Calculated properties

## (101) face of α-cristobalite (SiO2) bearing 4.9 single silanols (≡Si–OH) per square nanometre, reaction O-H* + Si(OEt)4 + H2O → O-Si(OEt)3* + EtOH + H2O (first ligand exchange), 1.63 nm² cell
transition-state theory on r²SCAN+rVV10 results
remark: this method missed its lab check on barriers; a higher saddle may lie on the way
log10(kf/s⁻¹) at 100 °C starting from the adsorbed pre-reaction complex: -3.9
log10(kf/s⁻¹) at 200 °C starting from the adsorbed pre-reaction complex: -0.6
log10(kf/s⁻¹) at 300 °C starting from the adsorbed pre-reaction complex: 1.5
log10(kf/s⁻¹) at 400 °C starting from the adsorbed pre-reaction complex: 3.0